DFT results

With HSE06, we obtain for Mg3Bi2 in R-3c (remark: doubtful: the gap is so narrow that the bands may be crossed or inverted) a theoretical band gap of 0.11 eV. In the lab, Mg3Bi2 (amorphous) shows an optical gap of 0.42 eV (film, annealed at 200 K, 40.4 at.% Bi, optical absorption).

Calculations on AuNiSbSn (11-20) in P3m1 (slab thickness = 10.3 Å) with HSE06 yield a theoretical band gap of 0.00 eV.